When NaAlSSe (R3m) is calculated with HSE06, the theoretical direct gap E$_g$,dir is 2.061 eV.